DFT results

r2SCAN+SOC run on Y₃Sc₃P₂As₃Sb (Cm) (remark: doubtful: it includes the strain energy of another functional's geometry) finished: ΔE_mix vs. C2/m Sc₆P₂As₃Sb and C2/m Y₆P₂As₃Sb = 29.21 meV/atom